## monoclinic HfO₂, Cu_Hf center, total magnetic moment 2 μB for q = -1 and 1 μB for q = -2, metastable configuration at q = -2
DD-r²SCAN results
remark: the spin is unsure; the host also self-traps holes; such values missed their lab check
emission width at 0 K (hole capture at charge -2): 0.51 eV